Computed values

## titanium (P63/mmc), helium interstitial, at 1 bar He, assuming no compound formation
PBEsol on rescaled r2SCAN geometries results
remark: not checked against measurements
log10 of the equilibrium concentration of dissolved He in atoms per host atom at 100 °C: -43.7
log10 of the equilibrium concentration of dissolved He in atoms per host atom at 400 °C: -27.0
log10 of the equilibrium concentration of dissolved He in atoms per host atom at 800 °C: -19.1